When C on O's site next to F on O's site in bixbyite In2O3 [Ia-3] (charge -1, C1 symmetry, local vibrational mode: the 2nd highest of 3) is calculated with PBEsol at r²SCAN's lattice (remark: its lab check passed, but had no case like this; may lie within the host's longitudinal optical band), the harmonic wavenumber is 641 cm-1.
When the band of the bend of OH bonded to two Hf (the 3rd highest in wavenumber of 4 such; one mode per cell) at the reacting site after the step O-H* + SiCl4 → O-SiCl3* + HCl on (-111) facet of monoclinic HfO₂ hydroxylated to 2.3 terminal and 2.3 bridging OH sites per nm² (1.3 nm² cell) is calculated with DFT (PBEsol) (remark: not checked against measurements; the product may have lower forms; less sure, as it couples to atoms that were held; rough, from few k-points), the infrared intensity (per cell, summed over both in-plane directions) is 200 km/mol.
We ran rev-vdW-DF2 on the reaction N2H4* → 2 NH2* on Ir(111) precovered with 1.9 hfac per nm² (1.61 nm² cell, hfac: hexafluoroacetylacetonate) (remark: this method missed its lab check on clean surfaces' barriers; the barrier may be too low, as DFT didn't follow the whole path; any barrier to entering the layer is left out) and found that its energy of the transition state relative to the gas-phase reactant is -1.82 eV.
When an O atom (bonded to 4 Hf at 2.13 to 2.35 Å; 2.1 Å from the defect's centre; 6.3 Å into the amorphous HfO2 from the interface) at an O vacancy (charge +2; 4.2 Å into the amorphous HfO2 from the interface) in a stack of amorphous HfO2 on monolayer WSe2 is calculated with r²SCAN ΔSCF on HSE06+D3(BJ) geometries (remark: atoms' shifts narrowly missed their lab check; one small model of the interface; atoms move off their sites), the core-level O 1s binding-energy shift (relative to the mean line inside the amorphous HfO2 without the defect) is 0.53 eV.
When a 6-atom In cluster on monolayer 1T-HfS2 (lowest form found, unreacted with the surface) is calculated with rev-vdW-DF2 (remark: the same calculation in r2SCAN+rVV10 missed its lab check; a larger cell may hold a lower, longer shape), the binding energy per atom against isolated adatoms (positive if bound) is -0.29 eV, the energy to detach one atom as an isolated adatom is -0.61 eV, the binding energy per atom against free atoms (positive if bound) is 2.04 eV and the energy to split into adsorbed clusters of 3 and 3 atoms is -0.88 eV.
We ran HSE06 hybrid DFT on Hf_Al–V_N in AlN (charge +1, spin 1/2, about Cs symmetry, nucleus: N with 4 Al at 1.86 to 1.91 Å, 4.23 Å from the atom with the most spin, mean of 2 alike) and found that its isotropic ¹⁴N hyperfine coupling a is 2.15 MHz, its axial ¹⁴N hyperfine coupling b (A∥ = a + 2b) is 0.46 MHz, its quadrupole coupling eQVzz/h of ¹⁴N is 0.28 MHz, its field-gradient asymmetry η is 0.38, its net spin on the atom (in its Voronoi cell) is 0.008 electrons and its net s spin on the atom (in its PAW sphere) is 0.001 electrons.
We ran r2SCAN meta-GGA on the Si_2Ge≡Ge• dangling bond with added Cl, near the SiO₂/relaxed Si₀.₇₅Ge₀.₂₅(001) interface (0.9 Å into the Si0.75Ge0.25 from interface 1) (remark: one site in one model; shallow levels aren't counted; a lower structure may be missing) and found that its stable charge across the gap of Si0.75Ge0.25 is 0.00 e.
When Ag_i at the Cd-core interstitial-type Frank partial in CdTe [F-43m] (Burgers vector 1/3⟨111⟩, line along ⟨110⟩, fault plane (111), lowest core structure found, one defect per 18.5 Å of line) is calculated with r2SCAN meta-GGA, the distance from Ag to its nearest atom (at the core, charge +1) is 2.71 Å, the Löwdin charge of Ag (at the core, charge +1) is 0.33 e, the distance of its best site from the core's centre (charge +1) is 1.0 Å and the excess Voronoi volume of its best site in the clean core (charge +1) is 0.3 %.
When Sc_V in V₂AlC [P6₃/mmc] is calculated with optB86b-vdW on r²SCAN geometries (remark: not checked against measurements), the solution energy (against bulk Sc and bulk V) is 0.41 eV.
We ran r²SCAN on HSE06 geometries on Li_Ga in monoclinic Ga₂O₃ (charge 0, spin 1, on the Ga site with 4 O at a mean 1.84 Å, about C1 symmetry, nucleus: O with 3 Ga at 1.85 to 1.93 Å, 2.72 Å from the atom with the most spin) (remark: in a test radical the isotropic part was over 25% off the all-electron value) and found that its isotropic ¹⁷O hyperfine coupling a is -4.70 MHz and its axial ¹⁷O hyperfine coupling b (A∥ = a + 2b) is -4.36 MHz.
When gaseous GeF4(PMe3) (name: tetrafluoro(trimethylphosphine)germanium) is calculated with G0W0@ωB97X-D3(BJ)//ωB97X-D3(BJ) (remark: not checked against measurements), the binding energy of occupied level 14 (counted from the highest, with levels of like energy grouped) is 23.8 eV, the binding energy of occupied level 15 (counted from the highest, with levels of like energy grouped) is 25.8 eV, the binding energy of occupied level 16 (counted from the highest, with levels of like energy grouped) is 35.4 eV and the binding energy of occupied level 17 (counted from the highest, with levels of like energy grouped) is 36.2 eV.
We ran rev-vdW-DF2 on the reaction SiH4* → SiH3* + H* on Ru(10-15) precovered with 8.9 O per nm² (1.35 nm² cell) (remark: not checked against measurements; the layer rearranges into a higher form than its reference, and a lower one may exist; it may split as it lands; the search may have missed a lower arrangement of the layer) and found that its reaction energy (each species adsorbed separately) is -0.79 eV.
We ran r2SCAN meta-GGA on an O atom (bonded to 1 Ga and 2 Zn; 1.52 Å from the defect) at interstitial H (charge +1; as a hydroxyl; nearest metals Ga at 2.2 Å, Ga at 2.4 Å, Zn at 2.5 Å, Zn at 2.7 Å and Zn at 2.9 Å) in amorphous Ga-Zn oxide (Ga:Zn = 1:2) (remark: not checked against measurements; a learned potential made the glass; without the cell's charged background, about 0.2 eV higher per unit of positive charge; with the core hole its sign may differ) and found that its initial-state O 1s binding-energy shift (relative to its element's mean in the defect-free film) is -0.04 eV and its initial-state O 1s binding-energy shift (relative to the same atom without the defect) is 0.63 eV.
When an O atom (bonded to 1 In and 3 Zn at 1.95 to 2.28 Å) in amorphous In-Zn-O with In:Zn = 1:2 (defect-free, quenched sample 3) is calculated with HSE06 on r²SCAN geometries (remark: such values missed their lab check; a learned potential made the glass), the quadrupole coupling C_Q of ¹⁷O is 3.62 MHz.
We ran binary-encounter-Bethe (BEB) theory on G0W0 levels//ωB97X-D3(BJ) on gaseous RhOCl2 (name: dichlorooxorhodium) (remark: not checked against measurements) and found that its electron-impact ionization rate coefficient (Maxwellian electrons, kT = 2 eV) is 2.3e-16 m³/s, its electron-impact ionization rate coefficient (Maxwellian electrons, kT = 3 eV) is 2.2e-15 m³/s, its electron-impact ionization rate coefficient (Maxwellian electrons, kT = 5 eV) is 1.6e-14 m³/s and its electron-impact ionization rate coefficient (Maxwellian electrons, kT = 10 eV) is 8.7e-14 m³/s.
When the recoil ejection of F from the surface of hydrogen-terminated silicon (110) surface (one H per topmost atom) after replacing 4.8 hydrogen atoms per square nanometer with fluorine (kick along the outward normal to the F atom, which has 1 F-Si bond to the surface and lies 0.01 Å below the highest atom, 1.25 nm² cell at 0 K) is calculated with PBEsol on r²SCAN geometries (remark: the same calculation in r2SCAN missed its lab check on differences between elements' cohesive energies), the frozen-atom removal energy (to take neutral F far away with every atom frozen) is 6.14 eV.